Q: What does r²SCAN with semicore states give for an In atom (bonded to 6 O at 2.12 to 2.35 Å) in amorphous-phase InGaZnO₄ (defect-free, quenched sample 7) (remark: such values missed their lab check, which had only other elements; a learned potential made the glass)?
A: The ¹¹⁵In quadrupole coupling C_Q (eQV_zz/h) is 240 MHz.